Calculated properties

V at the (11-22)[1-100] symmetric tilt grain boundary in hcp Ru (one solute atom per 0.95 nm²) was studied in r²SCAN (remark: not checked against measurements; the host has moments that may be an artifact), where its surface binding energy of the solute relative to a substitutional site in bulk Ru, negative for binding, at the most stable site on either fracture surface equals -0.44 eV.